InRbO2 (space group R-3m, no. 166) / LDA (remark: without LO-TO splitting) / highest zone-center phonon frequency 482 cm⁻¹